Computed values

crystal, space group, functional, result
orthorhombic YAuGeS3, Cmcm, r2SCAN, closest Au–S contact distance 2.33 angstrom; closest Ge–S contact distance 2.54 angstrom; closest Y–S contact distance 2.71 angstrom
triclinic C8H8BrNO, P-1, r²SCAN+rVV10, closest H–O contact distance 0.99 angstrom; closest C–H contact distance 1.08 angstrom; closest C–N contact distance 1.29 angstrom; nearest-neighbour C–C distance 1.39 angstrom; closest C–Br contact distance 1.90 angstrom
rhombohedral cesium chromium iodide (Cs3Cr2I9), R-3c, r²SCAN+U+rVV10, closest Cr–I contact distance 2.71 angstrom; closest Cs–I contact distance 3.94 angstrom
trigonal Pd3Pt4Au2 intermetallic, P3m1, r2SCAN, closest Pt–Au contact distance 2.73 angstrom; nearest-neighbour Au–Au distance 2.76 angstrom; nearest-neighbour Pd–Pd distance 2.76 angstrom; nearest-neighbour Pt–Pt distance 2.76 angstrom
Ta5AuS, F-43m, r2SCAN, closest Ta–S contact distance 2.47 angstrom; closest Ta–Au contact distance 2.75 angstrom; nearest-neighbour Ta–Ta distance 2.83 angstrom
monoclinic In3GaBi intermetallic, P21/m, r²SCAN+rVV10, nearest-neighbour Ga–Ga distance 2.68 angstrom; closest In–Ga contact distance 2.86 angstrom; closest In–Bi contact distance 3.15 angstrom
rhombohedral rubidium thallium lanthanum sulfide (Rb4TlLa3S8), R-3m, r²SCAN+rVV10, closest Tl–S contact distance 2.83 angstrom; closest La–S contact distance 2.89 angstrom; closest Rb–S contact distance 3.32 angstrom
monoclinic chromium(III) sulfate (Cr2(SO4)3), P21/c, r²SCAN+U, closest S–O contact distance 1.47 angstrom; closest Cr–O contact distance 1.95 angstrom